First-principles data

an O vacancy near the interface of HfO2 on Si(001), 2.7 Å into the amorphous HfO2 from interface 1, the upper (001) face of Si against HfO2, total charge +2, reaction: H in the O vacancy + H on a nearby anion → the vacancy + H2 | DFT-r2SCAN (remark: one path at one site in one model; only H's modes are counted; not checked against measurements) | zero-point vibrational energy (ZPVE) correction to the forward barrier height, with H -0.079 eV | ZPE correction to Ea,fwd with D in place of H -0.056 eV | zero-point vibrational energy correction to the reverse activation barrier, ordinary hydrogen (¹H) -0.004 eV | zero-point energy correction to the reverse barrier for deuterium -0.003 eV | zero-point vibrational energy (ZPVE) correction to the energy of reaction, with H -0.075 eV | difference in zero-point energy between products and reactants, with deuterium -0.053 eV
near-interface Si dangling bond backed by three O, SiO₂ on Si(110), 4.3 Å into the amorphous SiO2 from interface 2, total charge 0, reaction: Si-H + HF → Si-F + H2 | DFT-r2SCAN (remark: one path at one site in one model; the reactants have a lower arrangement; only H's modes are counted; not checked against measurements) | zero-point vibrational energy (ZPVE) correction to the forward barrier height, with H -0.128 eV | ZPE correction to Ea,fwd with D in place of H -0.091 eV | zero-point vibrational energy correction to the reverse activation barrier, ordinary hydrogen (¹H) 0.037 eV | zero-point energy correction to the reverse barrier for deuterium 0.026 eV | zero-point vibrational energy (ZPVE) correction to the energy of reaction, with H -0.166 eV | difference in zero-point energy between products and reactants, with deuterium -0.117 eV
Ge dangling bond backed by two Ge atoms and one Si atom near the interface of SiO₂ on Si₀.₂₅Ge₀.₇₅(001) at its own lattice constant, 0.5 Å into the Si0.25Ge0.75 from interface 2, total charge -1, reaction: Ge-H + H in a bond of the channel → bare Ge + H2 | DFT-r2SCAN (remark: one path at one site in one model; the bonds that change differ from those named; the products have a lower arrangement; only H's modes are counted, with one too many at the saddle; the same calculation in HSE06 missed its lab check) | zero-point vibrational energy (ZPVE) correction to the forward barrier height, with H -0.035 eV | ZPE correction to Ea,fwd with D in place of H -0.025 eV | zero-point vibrational energy correction to the reverse activation barrier, ordinary hydrogen (¹H) -0.039 eV | zero-point energy correction to the reverse barrier for deuterium -0.028 eV | zero-point vibrational energy (ZPVE) correction to the energy of reaction, with H 0.004 eV | difference in zero-point energy between products and reactants, with deuterium 0.003 eV
dangling bond of Si3≡Si• type near the Si(001)/HfSiO₄ interface, 0.5 Å into the Si from interface 2, the lower (001) face of Si against HfSiO4, total charge 0, reaction: Si-H → H in one of that atom's back bonds | DFT-r2SCAN (remark: one path at one site in one model; only H's modes are counted; the same calculation in HSE06 missed its lab check) | zero-point vibrational energy (ZPVE) correction to the forward barrier height, with H -0.050 eV | ZPE correction to Ea,fwd with D in place of H -0.035 eV | zero-point vibrational energy correction to the reverse activation barrier, ordinary hydrogen (¹H) -0.021 eV | zero-point energy correction to the reverse barrier for deuterium -0.015 eV | zero-point vibrational energy (ZPVE) correction to the energy of reaction, with H -0.028 eV | difference in zero-point energy between products and reactants, with deuterium -0.020 eV
Si dangling-bond defect of the Si_2O≡Si type near the interface of Al₂O₃ on Si(001), 0.6 Å into the Si from interface 2, the lower (001) face of Si against Al2O3, total charge 0, reaction: Si-H → H in one of that atom's back bonds | DFT-r2SCAN (remark: one path at one site in one model; only H's modes are counted, with one too many at the saddle; the same calculation in HSE06 missed its lab check) | zero-point vibrational energy (ZPVE) correction to the forward barrier height, with H -0.042 eV | ZPE correction to Ea,fwd with D in place of H -0.030 eV | zero-point vibrational energy correction to the reverse activation barrier, ordinary hydrogen (¹H) -0.012 eV | zero-point energy correction to the reverse barrier for deuterium -0.009 eV | zero-point vibrational energy (ZPVE) correction to the energy of reaction, with H -0.030 eV | difference in zero-point energy between products and reactants, with deuterium -0.021 eV
Si₂Ge≡Si• defect at the SiO₂/Si₀.₅Ge₀.₅(001) interface, Si₀.₅Ge₀.₅ pseudomorphic to Si, 0.8 Å into the Si0.5Ge0.5 from interface 2, total charge +1, reaction: Si-H + H on an anion → bare Si + H2 | DFT-r2SCAN (remark: one path at one site in one model; the reactants have a lower arrangement; only H's modes are counted; the same calculation in HSE06 missed its lab check) | zero-point vibrational energy (ZPVE) correction to the forward barrier height, with H -0.116 eV | ZPE correction to Ea,fwd with D in place of H -0.082 eV | zero-point vibrational energy correction to the reverse activation barrier, ordinary hydrogen (¹H) 0.013 eV | zero-point energy correction to the reverse barrier for deuterium 0.009 eV | zero-point vibrational energy (ZPVE) correction to the energy of reaction, with H -0.130 eV | difference in zero-point energy between products and reactants, with deuterium -0.092 eV
O dangling bond (backed by one Si) near the interface of SiO2 on the polar faces of 4H-SiC, 3.3 Å into the amorphous SiO2 from interface 1, the Si face, (0001), of 4H-SiC against SiO2, total charge +1, reaction: among the atoms of O-H + H on an anion, a step that breaks Si-C, O-H and O-H and forms C-H and O-H | DFT-r2SCAN (remark: one path at one site in one model; a more direct path may be much lower; an end point may not be fully relaxed; more than one step, with one saddle converged; the path dips below its end; only H's modes are counted; the same calculation in HSE06 missed its lab check) | zero-point vibrational energy (ZPVE) correction to the forward barrier height, with H -0.155 eV | ZPE correction to Ea,fwd with D in place of H -0.110 eV | zero-point vibrational energy correction to the reverse activation barrier, ordinary hydrogen (¹H) -0.159 eV | zero-point energy correction to the reverse barrier for deuterium -0.113 eV | zero-point vibrational energy (ZPVE) correction to the energy of reaction, with H 0.004 eV | difference in zero-point energy between products and reactants, with deuterium 0.003 eV
a regular Ge-Ge bond near the interface of GeO2 on Ge(001) (model 2), 0.0 Å into the Ge from interface 1, total charge 0, reaction: Ge-Ge + HF → Ge-F + H-Ge | DFT-r2SCAN (remark: one path at one site in one model; may include a change elsewhere in the stack; the products have a lower arrangement; only H's modes are counted; not checked against measurements) | zero-point vibrational energy (ZPVE) correction to the forward barrier height, with H -0.166 eV | ZPE correction to Ea,fwd with D in place of H -0.118 eV | zero-point vibrational energy correction to the reverse activation barrier, ordinary hydrogen (¹H) -0.101 eV | zero-point energy correction to the reverse barrier for deuterium -0.072 eV | zero-point vibrational energy (ZPVE) correction to the energy of reaction, with H -0.065 eV | difference in zero-point energy between products and reactants, with deuterium -0.046 eV